Simulation summary

We ran HSE06 on the potassium plutonium telluride KPuTe4 [P4/nbm] and found that its computed least direct gap is 1.16 eV.

We ran r²SCAN+rVV10 on the potassium manganese telluride K2MnTe2 [Ibam] and found that its mean Bader charge (K) is 0.79 e, its mean Bader charge (Mn) is 0.87 e and its mean Bader charge (Te) is -1.23 e.

When La5AlGe2 [I4/mcm] is calculated with r2SCAN, the electrons per atom (filled shells, Ge 4s) is 1.3, the band centre from the Fermi level (filled shells, Ge 4s) is -8.04 eV, the electrons per atom (filled shells, Ge 4p) is 2.8 and the band centre from the Fermi level (filled shells, Ge 4p) is -1.99 eV.

We ran r2SCAN on La4Pd2Sn5 [C2/m] and found that its electrons per atom (filled shells, Sn 5s) is 1.4, its band centre from the Fermi level (filled shells, Sn 5s) is -7.32 eV, its electrons per atom (filled shells, Sn 5p) is 2.7 and its band centre from the Fermi level (filled shells, Sn 5p) is -2.22 eV.